At the r2SCAN+rVV10//rev-vdW-DF2 level, the reaction CH3CHC(O)CHCHCHC* → CH2CHC(O)CHCHCHC* + H* on Rh(111) (remark: not checked against measurements; the slab's lower magnetic state isn't used) shows a reaction energy (each species adsorbed separately) of -0.24 eV.